compound  symmetry  system  method  remark  result
Ag1 Cu8  C2/m  -  OFR2  doubtful  density of states within about 0.2 eV of the Fermi level 0.314 states/eV per atom
Cu2 Li1 Sc2  I4/mmm  -  DFT (r2SCAN)  -  density of states within about 0.2 eV of the Fermi level 0.427 states/eV per atom; shear modulus (Hill average) 32.06 GPa; Young's modulus (Hill average) 80.54 GPa; elastic constant C11 96.67 GPa; elastic constant C12 48.55 GPa; elastic constant C13 39.57 GPa
Ti5Mg3  Cmmm  -  DFT (r2SCAN)  -  density of states within about 0.2 eV of the Fermi level 1.363 states/eV per atom; shear modulus (Hill average) 35.72 GPa; Young's modulus (Hill average) 93.45 GPa; Poisson's ratio (Hill average) 0.308; longitudinal speed of sound in a polycrystal 6.057 km/s; transverse speed of sound in a polycrystal 3.191 km/s
Co3 Ni2 Ru1 Ta2  Cmmm  -  AM05  -  density of states within about 0.2 eV of the Fermi level 0.777 states/eV per atom; spin polarisation near the Fermi level -31.29 %; largest spin moment on one atom 0.706 μB
Au3 Ge1  Pmmn  -  rMS-RPBEl  -  density of states within about 0.2 eV of the Fermi level 0.278 states/eV per atom
Au3 In2  R3̄m  -  hybrid DFT (HSE06)  -  density of states within about 0.2 eV of the Fermi level 0.292 states/eV per atom
Co1 Pd2 Pt2  I4/mmm  -  DFT (PBEsol)  -  density of states within about 0.2 eV of the Fermi level 1.289 states/eV per atom; spin polarisation near the Fermi level -18.81 %; largest spin moment on one atom 1.961 μB
SrCaFeGeO6  F-43m  on the lattice of SrCaFeSnO6  DFT (PBEsol)  -  density of states within about 0.2 eV of the Fermi level 0.192 states/eV per atom; spin polarisation near the Fermi level 74.44 %; largest spin moment on one atom 3.193 μB
Ag1 Au1 Cu1 Sn2  P3m1  -  DFT (PBEsol)  -  density of states within about 0.2 eV of the Fermi level 0.426 states/eV per atom
C1 Ge2 Pb1  P3m1  using the SnGe₂C cell parameters  rev-vdW-DF2  -  density of states within about 0.2 eV of the Fermi level 0.368 states/eV per atom
Ge2 Ti1 Zr2  P4/mbm  -  OFR2  -  density of states within about 0.2 eV of the Fermi level 0.975 states/eV per atom
La2Sc4As2S  Cm  -  hybrid DFT (HSE06)  -  density of states within about 0.2 eV of the Fermi level 0.588 states/eV per atom